At the PBEsol on HSE06 geometries level, a complex of the O self-interstitial and the O self-interstitial in cubic Y₂O₃ (space group Ia3̄) (charge -1, spin 1/2, about C1 symmetry, nucleus: Y with 7 O at 2.23 to 2.37 Å, 2.26 Å from the atom with the most spin) (remark: this charge is never the stable one; the isotropic part lacks core polarization) shows an A_iso(⁸⁹Y) of 5.17 MHz and an Y-89 axial HFCC b (A∥ = a_iso + 2b) of -0.58 MHz.